[Boltzmann transport at a constant relaxation time (r²SCAN's bands fitted to HSE06's, with spin-orbit coupling)] hexagonal aluminium monosulfide (space group P6_3/mmc, hexagonal), temperature: 600, bands: hse06, doping: 19: thermoelectric power from the band structure alone for 10¹⁹ electrons/cm³ at 600 K = -418 μV K⁻¹, conductivity mass of electrons (n = 10¹⁹ cm⁻³, T = 600 K) = 0.54 m₀, N_v*K* (n-type, 10¹⁹ cm⁻³, 600 K) = 3.7, maximum n-type power factor at 600 K (τ = 10 fs) = 36.7 μW/(cm K²), (S²σ)_max for electron doping along the highest-PF axis (CRTA, τ = 10 fs, T = 600 K) = 41.9 μW/(cm K²), thermoelectric power factor (PF) anisotropy ratio, best/worst axis, with electron doping optimized for the best axis (T = 600 K) = 1.7
[Boltzmann transport at a constant relaxation time (r²SCAN's bands fitted to HSE06's, with spin-orbit coupling)] chalcopyrite copper aluminum telluride, temperature: 600, bands: hse06, doping: 19: thermoelectric power from the band structure alone for 10¹⁹ electrons/cm³ at 600 K = -382 μV K⁻¹, conductivity mass of electrons (n = 10¹⁹ cm⁻³, T = 600 K) = 0.33 m₀, N_v*K* (n-type, 10¹⁹ cm⁻³, 600 K) = 5.2, maximum n-type power factor at 600 K (τ = 10 fs) = 73.3 μW/(cm K²), (S²σ)_max for electron doping along the highest-PF axis (CRTA, τ = 10 fs, T = 600 K) = 79.4 μW/(cm K²), thermoelectric power factor (PF) anisotropy ratio, best/worst axis, with electron doping optimized for the best axis (T = 600 K) = 1.3
[Boltzmann transport at a constant relaxation time (r²SCAN's bands fitted to HSE06's, with spin-orbit coupling)] monoclinic HgGa4Sb4Te (space group Cm, monoclinic), temperature: 600, bands: hse06, doping: 19: thermoelectric power from the band structure alone for 10¹⁹ electrons/cm³ at 600 K = -130 μV K⁻¹, conductivity mass of electrons (n = 10¹⁹ cm⁻³, T = 600 K) = 0.08 m₀, N_v*K* (n-type, 10¹⁹ cm⁻³, 600 K) = 1.7, maximum n-type power factor at 600 K (τ = 10 fs) = 29.5 μW/(cm K²), (S²σ)_max for electron doping along the highest-PF axis (CRTA, τ = 10 fs, T = 600 K) = 31.9 μW/(cm K²), thermoelectric power factor (PF) anisotropy ratio, best/worst axis, with electron doping optimized for the best axis (T = 600 K) = 1.1
[Boltzmann transport at a constant relaxation time (r²SCAN's bands fitted to HSE06's, with spin-orbit coupling)] monoclinic strontium phosphide Sr3P14 (space group P2_1/c, monoclinic), temperature: 600, bands: hse06, doping: 19: thermoelectric power from the band structure alone for 10¹⁹ electrons/cm³ at 600 K = -506 μV K⁻¹, conductivity mass of electrons (n = 10¹⁹ cm⁻³, T = 600 K) = 1.18 m₀, N_v*K* (n-type, 10¹⁹ cm⁻³, 600 K) = 3.2, maximum n-type power factor at 600 K (τ = 10 fs) = 33.0 μW/(cm K²), (S²σ)_max for electron doping along the highest-PF axis (CRTA, τ = 10 fs, T = 600 K) = 63.1 μW/(cm K²), thermoelectric power factor (PF) anisotropy ratio, best/worst axis, with electron doping optimized for the best axis (T = 600 K) = 5.2